Crystal  Symmetry  Theory  Result
OsKCsO$_4$  I$\bar{4}$  r2SCAN  elastic constant C33 19.52 GPa; elastic constant C44 1.33 GPa; Poisson's ratio (Hill average) 0.412; longitudinal speed of sound in a polycrystal 2.278 km/s; transverse speed of sound in a polycrystal 0.883 km/s; elastic Debye temperature 101.0 K
Kr  P63/mmc  PET-OMAD-S+D3(BJ) (machine-learned potential)  volume 138 Å³/atom